surface-bound PH on (10-11)-oriented hexagonal MoSi2 with silicon termination was studied in rev-vdW-DF2 (remark: this method missed its lab check), where its ΔE_form (ref. PH3(g) and H2(g)) equals -1.05 eV.